First-principles data

At the r²SCAN with HSE06 band edges level, the point defect P_i in silicon carbodiimide nitride (Si2CN4) (space group Aea2) (remark: a lower state may be missing) shows a zero-phonon energy for electron capture at a centre of charge 0 of 2.98 eV, a lattice reorganization energy λ (e⁻ capture, initial q = 0) of 1.89 eV, a mean phonon energy Eph for capture of an electron by the 0 charge state of 61 meV, a classical barrier for nonradiative electron capture in the 0 charge state of 0.16 eV and a 300 K emission peak width (FWHM) for capture of a CBM electron by the 0 charge state of 0.88 eV. According to HSE06 on r²SCAN geometries, an In atom (bonded to 4 O; to 5 O without the defect; 3.90 Å from the defect) at an O vacancy (charge 0; the missing O was bonded to 1 In, 1 Ga and 2 Zn; nearest metals Ga at 1.3 Å, Zn at 1.8 Å, Zn at 1.9 Å, In at 2.4 Å and In at 3.3 Å) in amorphous indium gallium zinc oxide with an atomic ratio of In:Ga:Zn = 2:3:1 (remark: such values missed their lab check, which had only other elements; a learned potential made the glass) has a C_Q(¹¹⁵In) of 702 MHz. According to HSE06, a Va_O-Ge_Al pair in corundum (alumina) (net spin 1 μB at charge 0 and 0 μB at charge -1) (remark: such barriers missed their lab check, and real ones can be far lower) has a classical e⁻ capture barrier (CCD curve crossing, q_initial = 0) of 0.15 eV and an activation barrier for capture of an electron at charge 0, Marcus model of 0.14 eV. At the PBEsol level, the band of the Si-O stretch of OH bonded to Si (mixed with the bend of OH bonded to Si; motion of the slab's own bonds; 6 modes per cell) at the reacting site before the step O-H* + SiMe3(NMe2) → O-SiMe3* + HNMe2 on OH-terminated α-cristobalite SiO2(101) with 4.9 single Si-OH groups per nm² (1.6 nm² cell) (remark: not checked against measurements) shows an IR intensity per cell with the field normal to the surface of 400 km/mol.